Simulation summary

We ran MACE-MPA-0 (machine-learned potential) on Cu2RhTi (space group I4/mmm) and found that its formation energy is -0.38 eV/atom.

When Sn2Sc2La2N (space group I4/mmm) is calculated with DFT-LDA, the formation energy is -1.24 eV/atom.

When SrAgAuGe2 (space group I-4m2) is calculated with r²SCAN+SOC (remark: doubtful: it includes the strain energy of another functional's geometry), the formation energy is -0.45 eV/atom.

When Al2Sc6CO (space group Fm-3m) is calculated with SCAN, the formation energy is -1.19 eV/atom.